First-principles data

Compound	Symmetry	System	Method	Remark	γ_surf [J/m²]
strontium iridium germanide (SrIr2Ge2)	No. 139	(1 0 0)-oriented surface, t_film = 8.4 Å	r²SCAN	-	1.40
titanium silicide (Ti2Si)	No. 194	(10-10)-oriented surface, t_film = 15.2 Å	LDA	doubtful: it includes the strain energy of another functional's geometry	2.79
Hf5ZrRu6	Cmmm	(010) surface, 20.5 Å film	optB88-vdW	doubtful: it includes the strain energy of another functional's geometry	2.49
lanthanum silver aluminum germanide (La3AgAl3Ge2)	No. 189	(10-10)-oriented surface, t_film = 12.6 Å	LDA	doubtful: it includes the strain energy of another functional's geometry	1.10
magnesium yttrium nitride (MgY3N)	No. 167	(10-10)-oriented surface, t_film = 5.9 Å	r²SCAN+D3(BJ)	-	1.37
intermetallic Pd2CuSn4	No. 166	(0001)-oriented surface, t_film = 9.0 Å	PET-OMAD-S (machine-learned potential)	-	0.79
zirconium titanium chromium nitride (Zr2Ti2CrN5)	No. 107	(1 1 0)-oriented surface, t_film = 8.7 Å	HSE06	not the ground state; doubtful: it includes the strain energy of another functional's geometry	1.03
ordered Sn0.8Ge0.2Te	No. 79	(1 1 0)-oriented surface, t_film = 13.9 Å	HSE06	-	0.18